Calculated properties

Compound  System  Theory  Remark  Shortest Ir–Ir bond length [Å]  Maximum bond distance r_max(Ir–Ir) [Å]  Interatomic distance of the Ir-Si bond (substrate to adsorbate) [Å]
bare Ir(111)  surface Ir atom (bonded to 9 Ir, and to Si of the adsorbate; 0.1 Å above the adsorbate-free surface's top heavy atom) beside reacted SiMeCl3 (split into CH3Cl2Si (on Ir) and Cl (on Ir)), coverage 0.98 per nm²  r2SCAN+rVV10  other products may be lower  2.69  2.76  2.29